First-principles data

| Crystal | System | Theory | Remark | Surface segregation energy from an interstitial site in bulk W, solute at its most stable site on either fracture surface (negative if bound) [eV] |
|---|---|---|---|---|
| W Σ5 (001) twist GB (bcc) with B | 1.00 nm² per solute atom | r2SCAN | not checked against measurements | -4.16 |